Computed values

We ran SevenNet-l3i5 (machine-learned potential) on Ti6ReMoNi4 intermetallic in I4/mmm (remark: doubtful: the cell and its end members may not have kept one structure) and found that its mixing enthalpy with respect to P4/mmm Ti3MoNi2 and P4/mmm Ti3ReNi2 is -0.859 meV/atom.